First-principles data

Mn₆SnZn (Pm), at 8 GPa; MACE-MPA-0 (machine-learned potential) (remark: doubtful); mean atomic volume 12.3 Å³ per atom
Pb₂SrTe₃ (P3̄m1); DFT-HSE06; electron band mass 0.19 m₀
Al₂Co₃Cu (P4/mmm); DFT-r2SCAN (remark: doubtful: it relaxed to a cell whose proportions differ from the given one's by over 8%); incompressibility 162 GPa
Ru6Al5Ga3 (Pm), on the lattice of Co6Al5Ga3; DFT-r2SCAN; electronic DOS in a window of about ±0.4 eV centered on the Fermi energy 0.388 states/eV per atom
H₄MgRb₂ (I4/mmm); DFT-HSE06; calculated direct band gap 4.704 eV
TiV3In2C2 (P3m1); DFT-PBEsol; electronic DOS in a window of about ±0.2 eV centered on the Fermi energy 0.596 states/eV per atom
Cd₄Se₇Sn₄Te (Pmm2); DFT-r2SCAN (remark: doubtful: it includes the strain energy of another functional's geometry); heat of formation -0.40 eV atom⁻¹
Cu2AgSn6 (C2/m); DFT-PBEsol; calculated electronic band gap 0.00 eV
ordered Ta₀.₆₂₅Nb₀.₃₇₅ (P4/mmm); LAK; electronic DOS in a window of about ±0.2 eV centered on the Fermi energy 1.357 states/eV per atom
V2PdNi3 (P4/mmm); LDA+SOC; electronic DOS in a window of about ±0.2 eV centered on the Fermi energy 1.117 states/eV per atom
ordered AlAs₀.₂Sb₀.₈ (I4̄); DFT-PBEsol (remark: doubtful); electron band mass 0.34 m₀
CdHgSSe (P3m1), -2.4% biaxial strain in the (0001) plane; DFT-r2SCAN; lowest zone-center optical phonon frequency (negative if imaginary) 23.70 cm^-1
Mg₂SeSn₃Te₄ (R3m); DFT-PBEsol; mass density 5.870 g/cm^3; average distance from each atom to its closest neighbor 3.005 Å; cell parameter a 4.306 Å; lattice parameter c 52.55 Å; ⟨d⟩ from the Mg site to its 6 NNs 2.983 Å
As₂Nb₃ (P4/m); SevenNet-l3i5 (machine-learned potential); incompressibility 166 GPa
TaNb6WC4 (P3m1), at 4 GPa; DFT-HSE06; electronic DOS in a window of about ±0.4 eV centered on the Fermi energy 0.280 states/eV per atom
IrNi5 (P-62m), -1.5% biaxial strain in the (0001) plane; DFT-r2SCAN; calculated electronic band gap 0.00 eV
AlPt₈ (I4/mmm), -1% uniaxial strain along [001]; vdW-DF-C09; mean atomic volume 14.9 Å³ per atom
SrCuSe2 (Cmcm), +2.4% biaxial strain in the (001) plane; DFT-r2SCAN; electronic DOS in a window of about ±0.2 eV centered on the Fermi energy 0.141 states/eV per atom; strain energy 7.735 meV/atom; mean in-plane normal stress in the tension-positive convention 1.927 GPa
Mg₃Se₂Te₄Zn₃ (Cm); DFT-PBEsol; ⟨d⟩ from the Zn site to its 4 NNs 2.568 Å
CoRh₄Si₂ (R3̄m); DFT-PBEsol; net magnetic moment μ 0.33 Bohr magnetons per atom
BaPb₂Zn (I4/mmm), +1.5% uniaxial strain along [110]; SOGGA11; electronic DOS in a window of about ±0.2 eV centered on the Fermi energy 0.489 states/eV per atom; strain energy 0.452 meV/atom; uniaxial stress σ (positive in tension) 0.517 GPa
rhombohedral AlBiO₃ (R3c), +2% biaxial strain in the (10-10) plane, other dimensions held; DFT-PBEsol; mean in-plane normal stress in the tension-positive convention 5.701 GPa
Nb3Mn5Co3Zn (P3m1); DFT-PBEsol; net magnetic moment μ 0.09 Bohr magnetons per atom
BPt₄U (P6/mmm), +0.5% biaxial strain in the (11-20) plane; DFT-r2SCAN (remark: doubtful: the cells may be in different spin or electronic states, so their differences needn't come from the stated change); net magnetic moment μ 0.44 Bohr magnetons per atom
BaP₁₀Si₇ (P1), +1.6% biaxial strain in the (001) plane; LMBJ; calculated direct band gap 1.327 eV
Mn₃Pb (P6₃/mmc), at 2 GPa; DFT-PBEsol; calculated electronic band gap 0.00 eV
Au₂CaSn₇ (I4/mmm); SevenNet-l3i5 (machine-learned potential); mean atomic volume 26.8 Å³ per atom
C₄H₆ (C2/m), -2.25% biaxial strain in the (001) plane, other dimensions held; SCC-DFTB+LJ (tight binding); reciprocal of the direction-averaged inverse hole effective mass 1.880 m₀
O₄ScTa (P2₁), +4.5% shear strain between [100] and [010]; GW (G0W0@PBE); calculated direct band gap 4.652 eV
IrMg₃Ta₄ (Pmmm); SevenNet-0 (machine-learned potential); incompressibility 133 GPa
cubic CaSiO3 perovskite (Pm-3m), at 6 GPa; DFT-HSE06; calculated electronic band gap 6.22 eV
Nb (Im3̄m), -0.8% biaxial strain in the (110) plane; DFT-r2SCAN (remark: doubtful: two programs disagree under PBEsol); 589 nm refractive index 2.947; vs expt.: unstrained Nb (Im-3m): refractive index = 2.89 (at 506 nm)